CaMgAg4 [P6/mmm]
functional: r²SCAN
silver 4d occupation number per atom: 9.9
Ag 4d-band center vs. E_F (occupied states): -4.91 eV

SrPdVO5 [P-1]
functional: r²SCAN
palladium 4d occupation number per atom: 8.2
DOS-weighted average of E − E_VBM over occupied Pd 4d states: -2.81 eV
vanadium 3d occupation number per atom: 3.0
DOS-weighted average of E − E_VBM over occupied V 3d states: -4.15 eV
oxygen 2p occupation number per atom: 4.9
DOS-weighted average of E − E_VBM over occupied O 2p states: -3.26 eV